Calculated properties

compound & space group & system & observed & functional & remark & result \\
\hline
Au7Zn & I4/mmm & (001) surface, slab: large & - & r2SCAN & - & ΔE_O* (r2SCAN) 2.20 eV \\
Ag$_{2}$SnSe$_{3}$ & Cc & - & Ag2SnSe3 (phase not stated): band gap = 0.81 eV (293 K, photoelectric measurements) & HSE06 & - & calculated band-gap energy 1.14 eV \\
Mn$_{4}$N$_{3}$ & Cmmm & - & - & r2SCAN & - & B$_{0}$ 133 GPa \\
La16ThScZn18Si18 & P-6 & - & - & r2SCAN & the magnetic order is undecided & maximum magnetic moment on an individual atom 0.09 μB; saturation magnetization 0.02 T; Fermi-level spin polarization magnitude 8 % \\
pyrochlore Mn$_{2}$In$_{2}$O$_{7}$ & - & - & - & r2SCAN+U & - & calculated band-gap energy 1.78 eV \\
orthorhombic perovskite calcium zirconium oxide & - & - & - & r2SCAN & - & shallow-donor binding energy in the hydrogenic effective-mass approximation 15.85 meV; donor Bohr radius 12.3 Å; static permittivity ε$_{s}$ in the screened Coulomb potential of a point charge 36.7 \\
LiMgGaO$_{3}$ & Cmc2$_{1}$ & - & - & r2SCAN+rVV10 & - & m$_{e}$* 0.38 m₀ \\
Cr$_{4}$GaB$_{4}$ & Pmmm & - & - & r2SCAN & - & crystal density 6.42 g/cc; E$_{hull}$ (compound itself excluded from the hull) 61 meV atom⁻¹; cohesive energy (E$_{coh}$) 4.93 eV per atom; DOS(E$_{F}$) 0.53 per eV per atom \\